First-principles data

According to binary-encounter-Bethe (BEB) theory on Hartree-Fock orbitals with an ωB97M-V threshold, gaseous GeMe2(CF3) (name: dimethyl(trifluoromethyl)germanium) (remark: not checked against measurements) has a total electron-impact ionization cross section at 10 eV of 0.241 Å², a total electron-impact ionization cross section at 12 eV of 0.511 Å², a total electron-impact ionization cross section at 15 eV of 1.26 Å², a total electron-impact ionization cross section at 20 eV of 3.41 Å², a total electron-impact ionization cross section at 30 eV of 7.48 Å² and a total electron-impact ionization cross section at 50 eV of 11.4 Å². At the binary-encounter-Bethe (BEB) theory on Hartree-Fock orbitals with an ωB97M-V threshold level, gaseous SnH3(NHtBu) (name: (tert-butylamido)trihydridotin) (remark: not checked against measurements) shows a total electron-impact ionization cross section at 10 eV of 0.283 Å², a total electron-impact ionization cross section at 12 eV of 0.633 Å², a total electron-impact ionization cross section at 15 eV of 2.34 Å², a total electron-impact ionization cross section at 20 eV of 6.39 Å², a total electron-impact ionization cross section at 30 eV of 12.3 Å² and a total electron-impact ionization cross section at 50 eV of 16.9 Å². At the binary-encounter-Bethe (BEB) theory on Hartree-Fock orbitals with an ωB97M-V threshold level, gaseous SnMe3I (name: iodotrimethyltin) (remark: not checked against measurements) shows a total electron-impact ionization cross section at 10 eV of 0.558 Å², a total electron-impact ionization cross section at 12 eV of 1.90 Å², a total electron-impact ionization cross section at 15 eV of 4.30 Å², a total electron-impact ionization cross section at 20 eV of 8.77 Å², a total electron-impact ionization cross section at 30 eV of 14.3 Å² and a total electron-impact ionization cross section at 50 eV of 18.1 Å². At the binary-encounter-Bethe (BEB) theory on Hartree-Fock orbitals with an ωB97M-V threshold level, gaseous MoCl (name: molybdenum monochloride) (remark: not checked against measurements; Hartree-Fock's electronic state may differ from DFT's) shows a total electron-impact ionization cross section at 10 eV of 0.293 Å², a total electron-impact ionization cross section at 12 eV of 0.973 Å², a total electron-impact ionization cross section at 15 eV of 2.63 Å², a total electron-impact ionization cross section at 20 eV of 4.88 Å², a total electron-impact ionization cross section at 30 eV of 7.37 Å² and a total electron-impact ionization cross section at 50 eV of 9.00 Å².